DFT results

SrIrGa (C2/m) by DFT-r2SCAN -> states at the Fermi level 0.68 per eV per atom
filled skutterudite TbFe4P12 by DFT-r2SCAN -> states at the Fermi level 0.37 per eV per atom